First-principles data

When PtV2Se6 [C2/m] is calculated with HSE06+D3(BJ), the mean density of states in a window of roughly ±0.4 eV centred on EF is 0.303 states/eV per atom, the spin polarization near EF is 43.30 % and the largest local magnetic moment (spin contribution) is 1.571 Bohr magnetons.
When EuMo6Se8 [R-3] is calculated with r2SCAN meta-GGA, the mean density of states in a window of roughly ±0.4 eV centred on EF is 0.578 states/eV per atom, the spin polarization near EF is 35.04 % and the largest local magnetic moment (spin contribution) is 6.410 Bohr magnetons.
When cadmium on the magnesium site in Mg2AuAg [P4/mmm] (on 1 of 16 sublattice sites) is calculated with HSE12s, the mean density of states in a window of roughly ±0.4 eV centred on EF is 0.253 states/eV per atom.
We ran DFT (PBEsol) on Sr2Ag2Zn [C2/m] and found that its mean density of states in a window of roughly ±0.4 eV centred on EF is 0.566 states/eV per atom, its Voigt–Reuss–Hill shear modulus is 16.24 GPa, its polycrystalline Young's modulus (Hill) is 42.94 GPa, its Poisson's ratio (Voigt–Reuss–Hill average) is 0.322, its longitudinal acoustic velocity (polycrystalline average) is 3.255 km/s and its vt (polycrystal) is 1.668 km/s.
When LiCa2RuO6 [P2_1/c] is calculated with r2SCAN+rVV10, the mean density of states in a window of roughly ±0.4 eV centred on EF is 0.333 states/eV per atom, the spin polarization near EF is 81.34 % and the largest local magnetic moment (spin contribution) is 0.628 Bohr magnetons.
When manganese on the silicon site in HfNi2Si2 [I4/mmm] (on 1 of 10 sublattice sites) is calculated with HSE06 hybrid DFT, the mean density of states in a window of roughly ±0.4 eV centred on EF is 0.349 states/eV per atom, the spin polarization near EF is -4.90 %, the total spin moment per cell is 6.893 Bohr magnetons and the largest local magnetic moment (spin contribution) is 3.925 Bohr magnetons.
When Ti4Pd4Au3 [I4/mmm] is calculated with DFT-LDA, the mean density of states in a window of roughly ±0.4 eV centred on EF is 0.738 states/eV per atom.
We ran HSE06 hybrid DFT on LaNiAl [P2_1/c] and found that its mean density of states in a window of roughly ±0.4 eV centred on EF is 0.389 states/eV per atom.